Calculated properties

Compound, Case, Method, Remark, Polar displacement in the film's middle as a share of the bulk's (along the bulk's direction) [%], Polar displacement of the cations relative to the anions in the film's middle (in-plane magnitude) [Å], Polar displacement of the cations relative to the anions in the film's middle (toward the positive face) [Å]
Pca2_1 ZrO2 (101) slab in vacuum (8 cation layers), "c as the polar axis, uptake of 1 H2O per surface in a 37 Å² cell", r2SCAN+rVV10, not checked against measurements; it may have no barrier to the lower form; only metastable, 51, 0.158, 0.059